First-principles data

Compound & Symmetry & Case & Functional & Remark & Mean density of states in a window of roughly ±0.4 eV centred on E_F [states/eV per atom] \\
\hline
Pd3AgSe6 & R3, rhombohedral & - & HSE12 & doubtful & 0.291 \\
Sr2AgCu3Sb4 & C222, orthorhombic & Ba substituting for Sr, 1 in 6 & PBEsol+D3 & - & 0.314 \\
HfSe & P63/mmc & neutral Se vacancy, 36-atom cell & DFT (PBEsol) & - & 0.383 \\
SrCaMg5Ag & Pm & - & LAK & - & 0.480 \\